DFT results

| compound | case | method | remark | log10 of the rate constant of the reaction from the adsorbed state in s⁻¹ (250 °C) |
|---|---|---|---|---|
| a-SiO$_2$ with a surface OH coverage of 4.1 per nm² | reaction O-H* + Hf(MeCp)2Me(OMe) → O-Hf(MeCp)2(OMe)* + CH4 (Hf(MeCp)2Me(OMe) = methoxo(methyl)bis(methylcyclopentadienyl)hafnium) at a full inhibitor layer of (dimethylamino)trimethylsilane (bound by SiMe3(NMe2) + H* → SiC3H9* + C2H7N; 2.8 per nm²), less one molecule per cell,, 10 Pa gas pressure, 1.45 nm² cell | transition-state theory on rev-vdW-DF2//r2SCAN+rVV10 | not checked against measurements; one patch of a glass that a learned potential made; the slab has a lower form; with estimated vibrations | -1.7 |